First-principles data

Q: What does HSE06 ΔSCF on r2SCAN geometries give for an O atom (of a hydroxyl; neighbours Zn at 1.97 Å (which has 4 O), In at 2.15 Å (5 O); H at 0.970 Å; 0.97 Å from the defect) at interstitial H (charge +1; as a hydroxyl; nearest metals Zn at 2.5 Å, In at 2.5 Å, Zn at 2.8 Å, In at 2.8 Å and Zn at 2.8 Å) in amorphous In-Ga-Zn-O (In:Ga:Zn = 1:3:6) (remark: a learned potential made the glass; without the cell's charged background, about 0.2 eV higher per unit of positive charge)?
A: The core-level O 1s binding-energy shift (relative to its element's mean in the defect-free film) is 0.87 eV.

Q: What does r2SCAN+rVV10 give for the etch step (*O)Si(OH)3 + H2O(g) → *OH + Si(OH)4(g) (H2O breaking the last Si-O back bond; once the site has reacted with 2 H2O) on hydroxylated α-cristobalite SiO₂(101) (4.9 OH/nm², single silanols) (1.63 nm² cell)?
A: The highest occupied level of the slab (before the step, relative to vacuum) is -8.26 eV, the lowest unoccupied level of the slab (before the step, relative to vacuum) is -1.62 eV and the change in the cell's outward dipole (at the transition state, from the surface before the step) is 0.06 e Å.

Q: What does ωB97M-V/SMD//B3LYP-D4 give for the aqueous cleavage of the Ge-H bond of GeH(GeH3)2-H (a cluster model of germanium) by water (helped by ethylenediamine) (3 further explicit waters, etchant at 1 mol/L, associative path) (remark: this method missed its lab check; in ωB97M-V/SMD it lies below a neighboring minimum, so is no barrier from that side)?
A: The Gibbs energy of the third transition state relative to the separated reactants (H transfer, 25 °C) is 135.4 kJ/mol.

Task: estimate the RPBE at r2SCAN's lattice result for the Li-Ca pair (LiGa–CaGa) in Ga1 N1 (charge -2, Cs symmetry, local vibrational mode: the highest of 5 found about its light atoms, mainly a stretch of N-Li, in a phonon gap) (remark: its lab check passed, but had no case like this; the defect has a further local mode, which wasn't calculated; further local modes may be missing).
Answer: harmonic wavenumber 494 cm-1

Task: estimate the rev-vdW-DF2//r2SCAN+rVV10 result for the reaction H(g) → H(surface) on monolayer MoS₂ with 8.6 H per nm² adsorbed (1.40 nm² cell) (remark: not checked against measurements; a rebuilt layer, which a real surface needn't reach).
Answer: mean reaction energy (from zero up to this coverage) -1.54 eV

Q: What does r²SCAN give for a Ga atom (bonded to 4 O; 2.73 Å from the defect) at an O vacancy (charge +2; the missing O was bonded to 2 In and 1 Zn; nearest metals In at 2.5 Å, In at 2.5 Å, Zn at 2.6 Å, Ga at 2.7 Å and Ga at 3.4 Å) in amorphous In-Ga-Zn-O (In:Ga:Zn = 2:1:1) (remark: such values missed their lab check; a learned potential made the glass)?
A: The quadrupole coupling C_Q of ⁷¹Ga is 21.6 MHz and the field-gradient asymmetry η is 0.45.

Q: What does HSE06 on r2SCAN+rVV10 geometries give for polar orthorhombic (Pca21) HfO2 with Si on 6.25% of the cation sites ((001) film at +1% biaxial strain, one quasi-random Hf30Si2O64 cell, uniform polarization reversal with oxygen crossing the cation planes, through Pbcm) (remark: not checked against measurements; the polar phase is strongly distorted)?
A: The switching barrier is 230.9 meV per formula unit.

Q: What does r2SCAN with HSE06 band edges give for the N interstitial (Nᵢ) in cubic BAs (remark: a lower state may be missing)?
A: The highest stable charge is 1 e and the lowest stable charge is -1 e.

Q: What does r²SCAN give for a Ga atom (bonded to 4 O; 2.96 Å from the defect) at interstitial H (charge +1; as a hydroxyl; nearest metals Zn at 2.4 Å, In at 2.5 Å, Zn at 2.6 Å, In at 2.7 Å and Ga at 3.0 Å) in amorphous In-Ga-Zn-O (In:Ga:Zn = 4:2:3) (remark: not checked against measurements; a learned potential made the glass; without the cell's charged background, about 0.2 eV higher per unit of positive charge; with the core hole its sign may differ)?
A: The initial-state Ga 1s binding-energy shift (relative to its element's mean in the defect-free film) is 0.03 eV and the initial-state Ga 1s binding-energy shift (relative to the same atom without the defect) is 0.09 eV.

Task: estimate the PBEsol ΔSCF on r2SCAN geometries result for the N-N pair (Nᵢ–N_Si) in Si (charge 0, atom: N with 3 Si at 1.77 to 1.82 Å, part of the defect) (remark: such values missed their lab check; one k-point can split like atoms by about 0.3 eV).
Answer: core-level N 1s binding-energy shift (relative to N on Si's site at charge -1) 0.31 eV

Task: estimate the r²SCAN result for a Zn atom (bonded to 5 O; 3.31 Å from the defect) at interstitial H (charge -1; as a hydroxyl; nearest metals Zn at 2.3 Å, In at 2.6 Å, Ga at 2.7 Å, In at 2.8 Å and Ga at 2.8 Å) in amorphous In-Ga-Zn-O (In:Ga:Zn = 1:1:4) (remark: not checked against measurements; a learned potential made the glass; it may ionize in a larger cell; metals trap two of the electrons, and in HSE06 such forms are almost never as stable as charge +1; without the cell's charged background, about 0.2 eV higher per unit of positive charge; with the core hole its sign may differ).
Answer: initial-state Zn 1s binding-energy shift (relative to its element's mean in the defect-free film) -0.23 eV and initial-state Zn 1s binding-energy shift (relative to the same atom without the defect) -0.10 eV

Task: estimate the r²SCAN result for a Zn atom (bonded to 5 O; 2.63 Å from the defect) at interstitial H (charge +1; as a hydroxyl; nearest metals Zn at 2.5 Å, Ga at 2.5 Å, In at 2.6 Å, Zn at 2.6 Å and In at 2.9 Å) in amorphous InGaZnO4 (remark: such values missed their lab check; a learned potential made the glass; includes a lasting rearrangement of the glass).
Answer: quadrupole coupling C_Q of ⁶⁷Zn 30.7 MHz and field-gradient asymmetry η 0.87

Q: What does RPBE//r2SCAN+rVV10 give for the etch step *RuO + *O → RuO2(g) (the Ru is an adatom, and takes O from the terrace) on Ru(0001) with 8.9 O per nm² on its terrace (1.01 nm² cell) (remark: not checked against measurements)?
A: The activation barrier is 0.48 eV and the reverse barrier (from the adsorbed products) is 0.77 eV.

Task: estimate the ωB97M-V//ωB97X-D3(BJ) result for the reaction Mo(SiH₃)F₅(g) + e⁻ → MoF₅⁺(g) + SiH₃(g) + 2e⁻ (remark: not checked against measurements).
Answer: thermochemical threshold energy at 0 K 11.20 eV

Q: What does r²SCAN give for Pt migration by the vacancy mechanism in TaSi2 (space group P6222) (on Ta's site, paired with a vacancy of Ta) (remark: not checked against measurements)?
A: The solute-vacancy binding energy (positive if they attract) is 0.38 eV.

Task: estimate the r2SCAN-D4//rev-vdW-DF2 result for solid Zr(C5Me5)(C7H15N2)(Me)2 (C7H15N2 has SMILES CCN=C[N-]C(C)(C)C) (molecular crystal, space group P21/c, 4 formula units per primitive cell, an ordered model of a disordered crystal) (remark: the same calculation in rev-vdW-DF2 missed its lab check on differences between like compounds).
Answer: static sublimation energy (no vibrations) 114.8 kJ/mol, sublimation enthalpy at 298 K (estimated as the static energy minus 2RT) 109.8 kJ/mol and D4 dispersion part of the static sublimation energy 77.6 kJ/mol